Computed values

According to HSE, Os substituting for Fe in HfCrFeAl in F-43m (1 in 8) (remark: doubtful) has a calculated widest band gap in the vicinity of the Fermi level of 1.101 eV, a calculated HOMO-LUMO energy gap ΔEHL of 1.101 eV, a total spin moment per cell of 24 μB and a largest atomic spin magnetic moment of 3.653 μB.

According to vdW-DF-C09, BaMgPF in P4/nmm has a calculated lowest direct band-gap energy E_dir of 1.818 eV.